## Ni₂CuSn [Ama2]
DFT-PBEsol results
lattice constant a: 4.237 Å
b-axis lattice constant: 9.222 Å
length of lattice vector c: 5.252 Å
D_calc: 9.700 g/cc
average nearest-neighbor distance: 2.531 Å
shortest interatomic distance d_min: 2.502 Å

## InP, neutral In interstitial, 32 atoms/cell
DFT-PBEsol results
theoretical electronic gap between occupied and empty levels: 0.000 eV